Computed values

Task: estimate the r2SCAN result for a Ga dangling bond (backed by three N) with the Ga replaced by Zn, near the interface of Si3N4 on the polar faces of Al0.25Ga0.75N (0.6 Å inside Al0.25Ga0.75N from interface 1, where its (0001) metal face meets Si3N4) (remark: one site in one model; not checked against measurements).
Answer: passivation reaction energy (negative if exothermic) exchanging atoms with hcp Zn and α-Ga (Fermi level at mid-gap of Al0.25Ga0.75N) 0.32 eV